zirconium titanium molybdenum nitride (Zr3TiMo2N6) in P-1, neutral Mo antisite on the Zr site (site 2 of 2), 36-atom cell, from the pure elements by PBEsol -> E_f 2.09 eV
Se3 Te4 Y8 Zn1 in R-3m, neutral Zn antisite on the Y site (next to 2 Se, 3 Te and 1 Zn), 32-atom cell, from the pure elements by PET-MAD-S 1.6 (machine-learned potential) -> E_f 2.33 eV
Y2ScInO in P4/mmm, neutral Y-on-In antisite, 30-atom cell, from the pure elements by MACE-MPA-0 (machine-learned potential) -> E_f 2.72 eV
Ba1 Cr1 O6 Se1 in C2, neutral O self-interstitial, 27-atom cell, from the pure elements by PBEsol -> E_f 0.77 eV
hafnium zirconium oxide (HfZr3O8) in C222, neutral vacant Zr site (site 1 of 2), 36-atom cell, from the pure elements by PBEsol -> E_f 17.86 eV
calcium ruthenium platinum silicide (Ca2RuPt3Si4) in P-4m2, neutral Pt antisite on the Si site (site 2 of 3), 30-atom cell, from the pure elements by r²SCAN+SOC (remark: doubtful: it includes the strain energy of another functional's geometry) -> E_f 0.85 eV
SnGe11 in R3, neutral Sn vacancy, 48-atom cell, Sn-rich by r²SCAN+SOC (remark: doubtful: it includes the strain energy of another functional's geometry) -> E_f 2.73 eV
Zr3AlO in Cmcm, neutral H interstitial, 30-atom cell, from the pure elements by PBEsol -> E_f -0.71 eV
Lu3Pd4 intermetallic in R-3, neutral vacant Pd site (site 2 of 3), 28-atom cell, Lu-rich by PBEsol -> E_f 0.25 eV
calcium copper tungsten oxide (CaCuW2O8) in P-1, neutral vacant O site (site 3 of 4), 36-atom cell, from the pure elements by SOGGA (remark: doubtful: it includes the strain energy of another functional's geometry) -> E_f 3.02 eV
YScPd intermetallic in P31m, neutral vacant Pd site (9-fold site), 27-atom cell, from the pure elements by r²SCAN+D3(BJ)-ATM -> E_f 3.41 eV
YGa6 intermetallic in P4/nbm, neutral vacant Ga site (3-fold site), 28-atom cell, Ga-rich by SevenNet-l3i5 (machine-learned potential) -> E_f 0.33 eV
Ge4 Se2 Sn3 Te5 in Cm, neutral vacant Ge site (site 1 of 4), 42-atom cell, from the pure elements by HSE06 (remark: doubtful: it includes the strain energy of another functional's geometry) -> E_f 0.35 eV
Ta3Mo5 intermetallic in Im-3m, neutral vacant Ta site, 32-atom cell, Ta-rich by r2SCAN -> E_f 4.99 eV
Mo2 Se3 Te1 in Pm, neutral vacant Mo site (next to 2 Mo, 5 Se and 1 Te), 24-atom cell, from the pure elements by r2SCAN (remark: doubtful: it includes the strain energy of another functional's geometry) -> E_f 2.88 eV
tantalum iridium aluminum antimonide (Ta2Ir2AlSb) in Fdd2, neutral vacant Al site, 24-atom cell, from the pure elements by TPSS (remark: doubtful: it includes the strain energy of another functional's geometry) -> E_f 4.98 eV
strontium iodide (SrI4) in P-1, neutral vacant I site (next to 1 I and 3 Sr), 30-atom cell, I-rich by HSE06 -> E_f 1.59 eV
C1 N4 Nb1 Zr4 in R-3m, neutral C antisite on the N site (next to 6 Zr), 30-atom cell, from the pure elements by optPBE-vdW (remark: doubtful: it includes the strain energy of another functional's geometry) -> E_f 1.70 eV
ruthenium silver oxide (RuAgO4) in C2/c, neutral vacant Ru site, 24-atom cell, from the pure elements by AM05 (remark: doubtful: it includes the strain energy of another functional's geometry) -> E_f 9.37 eV
Sn2Si2CGe3 in Cmm2, neutral Ge vacancy (next to 3 Si and 1 Sn), 32-atom cell, from the pure elements by optPBE-vdW (remark: doubtful: it includes the strain energy of another functional's geometry) -> E_f 2.19 eV
Si2 Te1, neutral vacant Si site (next to 4 Si) in a sheet, 24-atom cell, Si-rich by PET-OMAD-S (machine-learned potential) -> E_f 2.11 eV
La5Rh2Au intermetallic in Fmmm, neutral Au antisite on the La site (site 1 of 3), 32-atom cell, from the pure elements by r2SCAN -> E_f -1.67 eV
HfPdCu intermetallic in P4/nmm, neutral H at an interstitial site, 24-atom cell, from the pure elements by PET-OMAD-S (machine-learned potential) -> E_f 0.00 eV
Ca2ScAg3 in P4/mmm, neutral Sc interstitial, 24-atom cell, from the pure elements by r²SCAN+D3(BJ) -> E_f 2.89 eV